When the 7 In atoms in non-crystalline In–Ga–Zn oxide with [In]:[Ga]:[Zn] = 1:3:6 (defect-free, quenched sample 1) is calculated with r²SCAN (remark: such values missed their lab check, which had only other elements; a learned potential made the glass), the overall mean magnitude of the ¹¹⁵In NMR quadrupolar coupling C_Q is 182 MHz, the site-averaged magnitude of the ¹¹⁵In NMR quadrupolar coupling C_Q (3 sites with 5 O in the first coordination shell) is 234 MHz and the site-averaged magnitude of the ¹¹⁵In NMR quadrupolar coupling C_Q (3 sites with 6 O in the first coordination shell) is 115 MHz. We ran LAK on r²SCAN geometries on the 32 In atoms in amorphous In-Ga-Zn oxide (In:Ga:Zn = 4:2:3) (defect-free, quenched sample 3) (remark: such values missed their lab check, which had only other elements; a learned potential made the glass) and found that its overall mean magnitude of the ¹¹⁵In NMR quadrupolar coupling C_Q is 196 MHz, its site-averaged magnitude of the ¹¹⁵In NMR quadrupolar coupling C_Q (3 sites with 4 O in the first coordination shell) is 267 MHz, its site-averaged magnitude of the ¹¹⁵In NMR quadrupolar coupling C_Q (14 sites with 5 O in the first coordination shell) is 208 MHz and its site-averaged magnitude of the ¹¹⁵In NMR quadrupolar coupling C_Q (14 sites with 6 O in the first coordination shell) is 175 MHz. We ran LAK on r²SCAN geometries on the 18 In atoms in amorphous In-Ga-Zn oxide (In:Ga:Zn = 1:1:2) (defect-free, quenched sample 5) (remark: such values missed their lab check, which had only other elements; a learned potential made the glass) and found that its overall mean magnitude of the ¹¹⁵In NMR quadrupolar coupling C_Q is 222 MHz, its site-averaged magnitude of the ¹¹⁵In NMR quadrupolar coupling C_Q (11 sites with 5 O in the first coordination shell) is 234 MHz and its site-averaged magnitude of the ¹¹⁵In NMR quadrupolar coupling C_Q (6 sites with 6 O in the first coordination shell) is 218 MHz. We ran LAK on r²SCAN geometries on the 24 In atoms in non-crystalline InGaZnO4 formed by cooling at 270 kelvin per picosecond (defect-free, quenched sample 8) (remark: such values missed their lab check, which had only other elements; a learned potential made the glass) and found that its overall mean magnitude of the ¹¹⁵In NMR quadrupolar coupling C_Q is 198 MHz, its site-averaged magnitude of the ¹¹⁵In NMR quadrupolar coupling C_Q (15 sites with 5 O in the first coordination shell) is 209 MHz and its site-averaged magnitude of the ¹¹⁵In NMR quadrupolar coupling C_Q (9 sites with 6 O in the first coordination shell) is 178 MHz. When the 12 In atoms in non-crystalline In–Ga–Zn oxide with [In]:[Ga]:[Zn] = 1:1:4 (defect-free, quenched sample 1) is calculated with r²SCAN (remark: such values missed their lab check, which had only other elements; a learned potential made the glass), the overall mean magnitude of the ¹¹⁵In NMR quadrupolar coupling C_Q is 195 MHz and the site-averaged magnitude of the ¹¹⁵In NMR quadrupolar coupling C_Q (9 sites with 5 O in the first coordination shell) is 202 MHz. When non-crystalline In-Zn oxide of metal composition In:Zn = 1:3 (defect-free) is calculated with HSE06 on r²SCAN geometries (remark: such values missed their lab check, which had only other elements; a learned potential made the glass), the ¹¹⁵In C_Q magnitude averaged over sites and over 4 quenched models is 199 MHz, the average absolute indium-115 quadrupole coupling constant C_Q (smallest of 4 quenched samples) is 189 MHz, the average absolute indium-115 quadrupole coupling constant C_Q (largest of 4 quenched samples) is 210 MHz and the scatter (1σ) of the mean size of the quadrupole coupling C_Q of ¹¹⁵In (over 4 quenched samples) is 9 MHz. We ran r²SCAN on the 30 In atoms in non-crystalline In–Ga–Zn oxide with [In]:[Ga]:[Zn] = 5:1:6 (defect-free, quenched sample 3) (remark: such values missed their lab check, which had only other elements; a learned potential made the glass) and found that its overall mean magnitude of the ¹¹⁵In NMR quadrupolar coupling C_Q is 220 MHz, its site-averaged magnitude of the ¹¹⁵In NMR quadrupolar coupling C_Q (3 sites with 4 O in the first coordination shell) is 376 MHz, its site-averaged magnitude of the ¹¹⁵In NMR quadrupolar coupling C_Q (13 sites with 5 O in the first coordination shell) is 211 MHz and its site-averaged magnitude of the ¹¹⁵In NMR quadrupolar coupling C_Q (14 sites with 6 O in the first coordination shell) is 195 MHz. When the 12 In atoms in non-crystalline In-Ga oxide of metal composition In:Ga = 1:5 (defect-free, quenched sample 2) is calculated with LAK on r²SCAN geometries (remark: such values missed their lab check, which had only other elements; a learned potential made the glass), the overall mean magnitude of the ¹¹⁵In NMR quadrupolar coupling C_Q is 231 MHz, the site-averaged magnitude of the ¹¹⁵In NMR quadrupolar coupling C_Q (3 sites with 5 O in the first coordination shell) is 222 MHz and the site-averaged magnitude of the ¹¹⁵In NMR quadrupolar coupling C_Q (9 sites with 6 O in the first coordination shell) is 234 MHz.